## am-HfO2 with a surface OH concentration of 6.7 per nm², O atom (in C7H12HfNO; bonded to H and Hf, and to Hf of the surface) of the adsorbed product of the step O-Hf(C5H5)(NMe2)2* + H2O → O-Hf(C5H5)(NMe2)(OH)* + HNMe2 (earlier: HfCp(NMe2)3 binds at O-H and loses NMe2 as HNMe2), adsorbed at an areal density of 0.84/nm²
r2SCAN+rVV10 results
remark: one small patch, and a learned potential made the glass; the product may have lower forms
length of the O–H bond: 0.96 angstrom
length of the O–Hf bond: 2.09 angstrom
d(O–Hf_surf): 2.17 angstrom
Δz above the uppermost heavy atom of the adsorbate-free surface: -0.9 angstrom

## α-cristobalite SiO2(101) with 4.9 OCH3 per nm², surface O atom (bonded to H and Si; donating an H bond to O; 1.2 Å below the adsorbate-free surface's top heavy atom) beside reacted H2O (split into CH4O (with CH3 from the slab, with no bond to the surface) and H (on O)), coverage 0.61 per nm²
r2SCAN+rVV10 results
remark: other products may be lower
length of the O–H bond: 0.99 angstrom
length of the O–Si bond: 1.61 angstrom
r(H···O) as hydrogen-bond donor: 1.72 angstrom

## bare bixbyite Y2O3(111), surface O atom (bonded to H and 3 Y; 0.2 Å above the adsorbate-free surface's top heavy atom) beside reacted HBr (split into Br (on Y) and H (on O)), coverage 0.52 per nm²
r2SCAN+rVV10 results
remark: other products may be lower
length of the O–H bond: 0.96 angstrom
minimum bond distance r_min(O–Y): 2.39 angstrom
distance from O to its farthest bonded Y neighbor: 2.42 angstrom